{"compound": "Ge22 H6 Hg1 P6", "space_group": "R-3", "method": "HSE06 hybrid DFT", "calculated energy band gap [eV]": 2.0}
{"compound": "TlSe-type thallium indium diselenide", "method": "HSE06 hybrid DFT", "calculated energy band gap [eV]": 1.1, "lab value": "band gap = 1.2 eV (indirect)"}
{"compound": "Mo2 O8 Sn1 W1", "space_group": "C2/m", "method": "r2SCAN meta-GGA", "calculated energy band gap [eV]": 1.3}
{"compound": "BaSr3Sc2Ga2O10", "space_group": "Ama2", "method": "r2SCAN meta-GGA", "calculated energy band gap [eV]": 3.1}
{"compound": "As1 Hg2 O3", "space_group": "P-31m", "method": "HSE06 hybrid DFT", "calculated energy band gap [eV]": 1.4}
{"compound": "Ga2 In1 Ru1", "space_group": "P21/c", "method": "r2SCAN+rVV10", "calculated energy band gap [eV]": 0.4}
{"compound": "Fe3 V1", "space_group": "Fm-3m", "method": "revTPSS", "calculated energy band gap [eV]": 0.0}
{"compound": "ordered K0.5Na0.5O", "space_group": "P63/mmc", "method": "B3LYP", "calculated energy band gap [eV]": 3.8}